Calculated properties

amorphous HfO2 with 6.7 OH per nm², reaction [C2H3O2]* + Hf(MeCp)2Me2 → Me* + [C2H3O2]Hf(MeCp)2Me* (Hf(MeCp)2Me2 = dimethylbis(methylcyclopentadienyl)hafnium) at a full inhibitor layer of acetic acid (bound by AcOH + OH* → C2H3O2* + H2O; 6.7 per nm²), 1.19 nm² cell, gas at 10 Pa
functional: transition-state theory on ωB97M-V//r2SCAN+rVV10
remark: not checked against measurements; from a constrained structure, not a true saddle; one patch of a glass that a learned potential made; other bonds change too; with estimated vibrations
log10 of the rate constant of the reverse reaction in s⁻¹ at 250 °C: 10.1

pristine W(110), reaction Si2Cl6 → Si2Cl3* + Cl* + Cl* + Cl* (in which further bonds part too), supercell area 1.13 nm², p_gas = 10 Pa
functional: transition-state theory on optB88-vdW//r2SCAN+rVV10
remark: r2SCAN+rVV10 missed its lab check on sticking probabilities; a lower, reacted state exists; other bonds change too
log10 of the rate constant of the reverse reaction in s⁻¹ at 250 °C: -32.8